First-principles data

Within r2SCAN+rVV10, hexagonal ZrNi3(0001)/hexagonal V2AlC(0001) is found to have an interface separation energy of 4.72 J m⁻², a minimum distance across the interface d_min of 2.33 Å and a work function difference (ZrNi3 minus V2AlC) of -0.31 eV.
Within r2SCAN+rVV10 with HSE06 band edges, the orthorhombic BaTiO3(010)/orthorhombic LaScO3(100) interface is found to have a valence-band offset (BaTiO3 minus LaScO3) of 0.04 eV and a conduction-band offset (BaTiO3 minus LaScO3) of -2.28 eV.
VB2 on InGaP2(001) was studied in r2SCAN with HSE06 band edges (remark: this method failed its lab check), where its Schottky barrier height for electrons equals 0.76 eV and its Schottky barrier height for holes equals 0.98 eV.
Sb(0001)/δ-MoN-structured MoN(10−11) was studied in r2SCAN+rVV10, where its work of interfacial separation per unit area equals 1.48 J m⁻², its adhesion work (no more than twice the surface energy of the metal) equals 0.60 J m⁻², its Young–Dupré contact angle equals 0 ° and its separation between the metal and substrate slabs equals 2.28 Å.
Cu2As on α-Ga2O3(0001) was studied in r2SCAN with HSE06 band edges (remark: this method failed its lab check), where its Schottky barrier height for electrons equals 1.45 eV and its Schottky barrier height for holes equals 3.18 eV.
germanium sitting on aluminum or gallium sites where the Al0.25Ga0.75As layer meets the underlying GaAs(001) (1.56×10¹⁴ atoms/cm²) was studied in HSE06, where its ΔE (substituting for Ga in bulk GaAs, relative to the main interface site) equals 0.02 eV, its ΔE vs. main interface site (Ga site, GaAs atomic layer 1) equals 0.02 eV, its dopant energy on the Ga lattice site in the second Al0.25Ga0.75As atomic layer from the interface, relative to the primary interface site equals 0.00 eV and its ΔE (substituting for Ga in bulk Al0.25Ga0.75As, relative to the main interface site) equals 0.01 eV.
tetragonal YSi2(103)/orthorhombic MoO3(100) was studied in r2SCAN+rVV10, where its minimum distance across the interface d_min equals 1.65 Å and its potential step due to the interface dipole equals -2.24 eV.
Within r2SCAN with HSE06 band edges, Os3Ag on amorphous Al2O3 (remark: a learned potential made the glass; doubtful) is found to have a Schottky barrier height for holes of 4.189 eV.